Calculated properties

| Compound | System | Functional | Remark | Quadrupole coupling C_Q of ⁷¹Ga [MHz] |
|---|---|---|---|---|
| amorphous InGaZnO4 of low density (4.75 g/cm³) | Ga atom (bonded to 4 O; 3.74 Å from the defect) at interstitial H (charge -1; as a hydroxyl; nearest metals Zn at 2.6 Å, In at 2.8 Å, In at 2.8 Å, Zn at 2.9 Å and Zn at 3.1 Å) | LAK on r2SCAN geometries | such values missed their lab check; a learned potential made the glass; it may ionize in a larger cell; metals trap two of the electrons, and in HSE06 such forms are almost never as stable as charge +1 | -17.8 |